Simulation summary

With r2SCAN+rVV10, we obtain for Tl2ZrBr6 [R-3] an effective mass of electrons of 1.54 m_0.
Calculations on La3Pt3P2 [Cmcm] with PET-OMAD-S (machine-learned potential) yield a formation energy per atom of -1.3 eV per atom.
With r²SCAN, we obtain for Al_{Ge} (site 5 of 5) in germanium carbide [P3m1, No. 156] (on 1 of 15 sublattice sites) an a of 3.229 Å, a c-axis lattice parameter of 13.24 Å, an average bond length at the dopant site (4 nearest neighbors) of 2.001 Å and a relative change in volume per atom of 0.155 %.
Calculations on Y2Pd2Si [C2/m, No. 12] with LAK yield a computed band gap E_g of 0.0 eV.
Calculations on the (110) surface of PuTe [Fm-3m] (6.5 Å film) with HSEsol yield a net magnetization of 3.0 μB/atom.
Calculations on S_{N} (site 1 of 2) in Ba2CN2BrI [Cm, No. 8] (on 1 of 8 sublattice sites) with sX-LDA yield a computed largest energy gap near the Fermi level of 3.350 eV, a computed E_gap (HOMO-LUMO) of 0.577 eV, a total spin moment m_s of the cell of 1 Bohr magnetons and a largest local spin magnetic moment μ_spin of 0.217 Bohr magnetons.
Calculations on neutral Se_{Ga} (next to 1 Ga, 1 S and 2 Se) in a sheet of ordered GaSe0.5S0.5 (supercell of 32 atoms) with r²SCAN (remark: doubtful) yield an ionization potential of 5.6 eV.
Calculations on CaPdPtGe2 [I-4m2, No. 119] with GGA-PBEsol yield a near-Fermi-level density of states (DOS, window half-width ≈ 0.4 eV) of 0.505 states/eV per atom.
Calculations on the (100) surface of Zr2MoN3 [C2/m] (11.4 Å film) with MACE-MPA-0 (machine-learned potential) yield a surface energy of 1.7 J/m^2.
Calculations on P substituting for C in Nb4ZnAlC2 [P-6m2] (1 in 8) with OFR2 (remark: doubtful: it includes the strain energy of another functional's geometry) yield a substitutional energy of 1.6 eV.
Calculations on Ta3Ti2WRu6 [Imm2, No. 44] with HSE yield a computed band gap E_g of 0.0 eV.
With r²SCAN, we obtain for a neutral Ga-on-Hf antisite in Hf3Co2Ga4 [P3] (27-atom cell) a mean radial shift ⟨Δr⟩ of the defect's first neighbours (negative if inward) of -0.013 Å and a maximum atomic displacement in the host lattice of 0.112 Å.
With r²SCAN, we obtain for neutral Vac_{C} (site 2 of 5) in Zr2Nb2WC5 [Cm, No. 8] (30-atom supercell, referenced to the pure elements) a ΔE_f of 0.4 eV.
Calculations on Ag2In3Sn2 [C2/m] with PET-OMat-S (machine-learned potential) yield a formation energy per atom of 0.0 eV per atom.
Calculations on Y3CuGa2Al3 [P-62m, No. 189] with vdW-DF2 (remark: doubtful: it includes the strain energy of another functional's geometry) yield a formation energy per atom of -0.5 eV per atom.
With r²SCAN, we obtain for TiTeSe4O12 [P-1] a formation energy per atom of -1.2 eV per atom.
Calculations on Li_{W} in tungsten (on 1 of 32 sublattice sites) with r²SCAN yield an a of 3.162 Å, an average bond length at the dopant site (8 nearest neighbors) of 2.748 Å and a relative change in volume per atom of -0.591 %.
Calculations on a (11-20)-oriented SrCoAsO6 surface [P312, No. 149] (4.9 Å thick layer) with PET-OMat-S+D3(BJ) (machine-learned potential) yield a surface energy of 0.7 J/m^2.
Calculations on neutral Vac_{Zn} (site 3 of 4) in ordered Mg0.125Zn0.875O [C2, No. 5] (supercell of 32 atoms) with r²SCAN yield a total spin moment m_s of the cell of 2 Bohr magnetons and a largest local spin magnetic moment μ_spin of 0.346 Bohr magnetons.
Calculations on the (110) surface of rock-salt SnAs [Fm-3m] (16.2 Å film) with WC yield a near-Fermi-level density of states (DOS, window half-width ≈ 0.2 eV) of 0.428 states/eV per atom.
Calculations on the (110) surface of M-type GdTaO4 [C2/c] (4.8 Å film) with HSE yield a largest local spin magnetic moment μ_spin of 6.845 Bohr magnetons.
With r2SCAN+rVV10, we obtain for VPt3S8 [P-3m1, No. 164] an a of 3.504 Å and a c-axis lattice parameter of 20.96 Å.
Calculations on Bi substituting for Pb (site 2 of 5) in Pb5Sn2Se2Te5 [Cm] (1 in 15) with PET-OMat-S (machine-learned potential) yield a substitutional energy of 0.7 eV.
With SevenNet-0 (machine-learned potential), we obtain for WCo [P6_3/mmc, No. 194] a formation energy per atom of -0.1 eV per atom.